Within PBEsol, a Sn-on-Al substitution in SrGa₃Al₄ (P4/mmm) (sublattice concentration 1/16) is found to have a N(E) within ~0.4 eV of EF of 0.294 states/eV per atom. A two-dimensional crystal of PtVMoSe₆ was studied in HSE06, where its N(E) within ~0.4 eV of EF equals 0.274 states/eV per atom. A Cu-on-Ir substitution in Ta₄Ir (I4/m) (sublattice concentration 1/5) was studied in LDA, where its N(E) within ~0.4 eV of EF equals 0.731 states/eV per atom. Within r2SCAN-L, CaYAgIn (F4̄3m) is found to have a N(E) within ~0.4 eV of EF of 0.524 states/eV per atom.